V_O + 2H defect close to the orthorhombic Hf0.5Zr0.5O2(100)/amorphous SiO2 interface, 3.0 Å from interface 1, on the orthorhombic Hf0.5Zr0.5O2 side | TASK (remark: one site in one model; a metastable level in HSE06; the passivant doesn't stay bonded at the defect; a nearby site is lower; a lower state of another sort isn't counted; its depth differs with its charge; the same calculation in HSE06 missed its lab check) | position of the +4/+3 level above the valence-band top of orthorhombic Hf0.5Zr0.5O2 3.05 eV
an O vacancy near the interface of orthorhombic Hf0.5Zr0.5O2(100) on amorphous Al2O3, 0.0 Å into the amorphous Al2O3 from interface 1 | HISS (remark: one site in one model; one charge is only metastable; the glass itself may hold the carrier; the same calculation in HSE06 missed its lab check) | position of the -1/-2 level above the valence-band top of orthorhombic Hf0.5Zr0.5O2 6.57 eV